DFT results

[DFT (r2SCAN)] normal As-As bond with 2 extra H atoms near the Al2O3/In0.5Ga0.5As(001) interface with As termination, in In0.5Ga0.5As, 1.2 Å from the lower As-terminated In0.5Ga0.5As(001)/Al2O3 interface (no. 2) (remark: one site in one model; a lower state of another sort isn't counted; not checked against measurements): total binding energy with respect to 2 isolated H atoms (positive = stable), with the charge state held at 0 = 5.19 eV, binding energy relative to 2 free H atoms (positive if bound), Fermi level at the VBM of In0.5Ga0.5As = 5.19 eV, dissociation energy into 2 free H atoms, Fermi level at midgap of In0.5Ga0.5As = 5.19 eV, binding energy relative to 2 free H atoms (positive if bound), Fermi level at the CBM of In0.5Ga0.5As = 5.19 eV